DFT results

The recoil ejection of Cl from the surface of initially bare cubic TaN(100), then modified (N replaced by 3 Cl: 2.6 per nm²) (kick along the outward normal to the Cl atom, which has 1 Cl-Ta bond to the surface and is outermost, 0.77 nm² cell at 0 K, one trajectory after a recoil of 4.493 eV) was studied in r2SCAN molecular dynamics, where its magnetic moment within the Cl's atomic spheres (at 10.61 fs) equals 0.00 μB, its magnetic moment within the Cl's atomic spheres (at 23.95 fs) equals 0.00 μB, its magnetic moment within the Cl's atomic spheres (at 40.26 fs) equals 0.07 μB, its magnetic moment within the Cl's atomic spheres (at 59.91 fs) equals 0.26 μB and its magnetic moment within the Cl's atomic spheres (at 82.36 fs) equals 0.36 μB.